Formula	Symmetry	System	Theory	Remark	Result
Ga3Al4P6As	R3m, No. 160	+2.4% isotropic strain within the (0001) plane	HSE	-	volume per atom 21.4 A^3/atom
lanthanum gallium oxide La2GaO2	I4/mmm, No. 139	-	MACE-MPA-0 (machine-learned potential)	without LO-TO splitting	maximum zone-center phonon frequency (no LO-TO splitting) 406 cm⁻¹
intermetallic CoNi2CuSn4	P3m1, No. 156	-	r²SCAN	-	volumetric mass density 8.584 g/cm3; mean nearest-neighbor separation 2.552 Å; unit-cell parameter a 3.980 Å; unit cell dimension c 10.08 Å; ⟨d⟩ from the Ni site to its 8 NNs 2.586 Å
carbon disulfide	Cmce, No. 64	under 4 GPa pressure	TASK	-	calculated band gap 2.80 eV
lutetium scandium rhodium oxide Lu4Sc2RhO12	P1, No. 1	-	r²SCAN	-	formation energy -3.16 eV/atom
Al2CuGeO5	P3m1, No. 156	-	PBEsol+DMFT	-	largest paramagnetic-state d-shell local moment at long times 0.006 μ_B; largest instantaneous d-electron local moment 0.195 μ_B; mass enhancement factor 1.000
zinc niobium vanadium oxide ZnNbVO6	Cm, No. 8	-	r²SCAN	-	harmonic average of the effective mass of holes over crystal directions 1.552 m_0
C16H22Br6F2N2Pb	P-1, No. 2	-	DFT-LDA	-	volume per atom 11.5 A^3/atom